Computed values

Crystal & Symmetry & System & Theory & Binding energy of the complex for (Ca$_{\mathrm{Hf}}$–S$_{\mathrm{O}}$) (q = +2) formed from Ca$_{\mathrm{Hf}}$ (q = -2) + S$_{\mathrm{O}}$ (q = +4) (positive if bound) [eV] & Binding energy of the complex for (Ca$_{\mathrm{Hf}}$–S$_{\mathrm{O}}$) (q = 0) formed from Ca$_{\mathrm{Hf}}$ (q = -2) + S$_{\mathrm{O}}$ (q = +2) (positive if bound) [eV] & Binding energy of the complex for (Ca$_{\mathrm{Hf}}$–S$_{\mathrm{O}}$) (q = -2) formed from Ca$_{\mathrm{Hf}}$ (q = -2) + S$_{\mathrm{O}}$ (q = 0) (positive if bound) [eV] \\
\hline
monoclinic HfO2 & P21/c & Ca on Hf's site next to S on O's site & PBE0 & 2.74 & 1.76 & 0.38 \\